Calculated properties

SiI3N(CH3)2 on the silicon-terminated (021) surface of C49-phase TiSi2 (lattice parameters a < c < b); rev-vdW-DF2 (remark: some starts fell apart, so it may be short-lived); adsorption zero-point energy difference, adsorbed minus free state: 0.01 eV; net adsorbate charge (Bader partitioning of the electron density): -0.22 e; ΔΦ upon adsorption (1 adsorbate per 1.36 nm²): -0.31 eV; top harmonic vibrational frequency of the adsorbed species: 3033 cm^-1
HCOOH/Rh(111) adsorption system; rev-vdW-DF2 (remark: some starts fell apart, so it may be short-lived); adsorption zero-point energy difference, adsorbed minus free state: 0.01 eV; net adsorbate charge (Bader partitioning of the electron density): -0.02 e; ΔΦ upon adsorption (1 adsorbate per 1.01 nm²): -0.65 eV; top harmonic vibrational frequency of the adsorbed species: 3004 cm^-1
MoH2(EtCp)2 adsorbed on Mo(110); rev-vdW-DF2; adsorption zero-point energy difference, adsorbed minus free state: -0.22 eV; net adsorbate charge (Bader partitioning of the electron density): -1.50 e; ΔΦ upon adsorption (1 adsorbate per 1.75 nm²): -1.07 eV; top harmonic vibrational frequency of the adsorbed species: 3136 cm^-1
HN(CH3)2* on Al/Sc-terminated Al3Sc(111); rev-vdW-DF2; adsorption zero-point energy difference, adsorbed minus free state: 0.06 eV; net adsorbate charge (Bader partitioning of the electron density): -0.05 e; ΔΦ upon adsorption (1 adsorbate per 1.16 nm²): -0.70 eV; top harmonic vibrational frequency of the adsorbed species: 3299 cm^-1
C(CH2CH3)CH2CH2CH2CH2CH ring adsorbed on Ru(0001); rev-vdW-DF2; adsorption zero-point energy difference, adsorbed minus free state: -0.12 eV; net adsorbate charge (Bader partitioning of the electron density): -0.18 e; ΔΦ upon adsorption (1 adsorbate per 1.02 nm²): -1.38 eV; top harmonic vibrational frequency of the adsorbed species: 3013 cm^-1
RhF5 on MnP-type RhSi(011), Si-terminated, in the b < a < c axis setting; rev-vdW-DF2; adsorption zero-point energy difference, adsorbed minus free state: 0.01 eV; net adsorbate charge (Bader partitioning of the electron density): -2.05 e; ΔΦ upon adsorption (1 adsorbate per 1.58 nm²): 1.26 eV; top harmonic vibrational frequency of the adsorbed species: 552 cm^-1